Simulation summary

According to r²SCAN, Bi2ZnB2O7 (Pba2) (remark: signs depend on the cell's orientation) has an ionic contribution to the clamped EO tensor element r23 of 1.17 pm/V, an ionic contribution to the clamped EO tensor element r33 of 1.42 pm/V, an ionic contribution to the clamped EO tensor element r51 of 1.31 pm/V, an ionic contribution to the clamped EO tensor element r13 of 0.77 pm/V and an ionic contribution to the clamped EO tensor element r42 of 0.16 pm/V.
At the r²SCAN level, NaTmGeO4 (Pnma) shows an averaged Na self-IFC of 64 N/m, an averaged Tm self-IFC of 253 N/m, an averaged Ge self-IFC of 596 N/m and an averaged O self-IFC of 235 N/m.